Calculated properties

Crystal & Case & Theory & Remark & Hill-averaged bulk modulus [GPa] & Modulus of rigidity (Hill average) [GPa] \\
\hline
polar orthorhombic (Pca21) Hf0.5Zr0.5O2 with Fe on 12.5% of the cation sites and compensating vacancies on 3.12% of the O sites & stress-free, one quasi-random Hf14Zr14Fe4O62 cell & DFT (PBEsol) & not checked against measurements & 179 & 79 \\
polar Pca2₁ phase of Hf$_{0.5}$Zr$_{0.5}$O$_{2}$ with 12.5 cat.% Nb and N on 6.25% of anion sites & unstressed, disorder represented by a single Hf$_{14}$Zr$_{14}$Nb$_{4}$O$_{60}$N$_{4}$ quasirandom cell & DFT (PBEsol) & not checked against measurements & 215 & 108 \\
Co-substituted m-phase Hf$_{0.5}$Zr$_{0.5}$O$_{2}$ (P21/c) with a Co cation fraction of 3.12% and a compensating O-vacancy fraction of 1.56% & unstressed, disorder represented by a single Zr$_{16}$Hf$_{15}$CoO$_{63}$ quasirandom cell & r2SCAN+rVV10 & not checked against measurements & 186 & 94 \\
tetragonal (P42/nmc) ZrO2 with Sr on 3.12% of the cation sites and Mo on 3.12% of the cation sites & stress-free, one quasi-random Zr30SrMoO64 cell & r2SCAN+rVV10 & not checked against measurements & 183 & 64 \\
polar orthorhombic Hf$_{0.5}$Zr$_{0.5}$O$_{2}$ (space group 29) with cation-site Mn at 3.12% and compensating O vacancies on 1.56% of the O sublattice & unstressed, disorder represented by a single Zr$_{16}$Hf$_{15}$MnO$_{63}$ quasirandom cell & DFT (LDA) & not checked against measurements & 224 & 107 \\
polar orthorhombic (Pca21) HfO2 with Sb on 18.8% of the cation sites and compensating vacancies on 4.69% of the O sites & stress-free, one quasi-random Hf26Sb6O61 cell & DFT (PBEsol) & not checked against measurements & 152 & 77 \\
polar orthorhombic (Pca21) HfO$_{2}$ with 75% Zr on the cation sites, the dopants filling adjacent cation planes in turn, normal to the b axis & relaxed lattice, Zr$_{24}$Hf$_{8}$O$_{64}$ simulation cell & DFT (PBEsol) & not checked against measurements & 212 & 106 \\
polar Pca2₁ phase of Hf$_{0.5}$Zr$_{0.5}$O$_{2}$ with 3.12 cat.% Mg and 3.12 cat.% W & unstressed, disorder represented by a single Hf$_{15}$Zr$_{15}$MgWO$_{64}$ quasirandom cell & r2SCAN+rVV10 & not checked against measurements & 207 & 110 \\
monoclinic (P21/c) Hf$_{0.5}$Zr$_{0.5}$O$_{2}$ where V occupies 12.5% of the cation sites and N occupies 6.25% of the anion sites & unstressed, disorder represented by a single Hf$_{14}$Zr$_{14}$V$_{4}$O$_{60}$N$_{4}$ quasirandom cell & r2SCAN+rVV10 & not checked against measurements & 204 & 87 \\
polar orthorhombic (Pca21) ZrO2 with N on 1.56% of the anion sites and F on 1.56% of the anion sites & stress-free, Zr32O62NF cell & r2SCAN+rVV10 & not checked against measurements & 213 & 109 \\
Pca2_1 Hf$_{0.5}$Zr$_{0.5}$O$_{2}$:Al with 6.25% Al on the cation sublattice and 1.56% compensating plus 1.56% uncompensated V_O on the O sublattice & unstressed, disorder represented by a single Hf$_{15}$Zr$_{15}$Al$_{2}$O$_{62}$ quasirandom cell & DFT (PBEsol) & not checked against measurements & 196 & 88 \\
tetragonal ZrO$_{2}$ (P42/nmc) with cation sites 6.25% occupied by Al and O sites 1.56% vacant for compensation and 1.56% vacant uncompensated & unstressed, disorder represented by a single Zr$_{30}$Al$_{2}$O$_{62}$ quasirandom cell & r2SCAN+rVV10 & not checked against measurements & 185 & 65 \\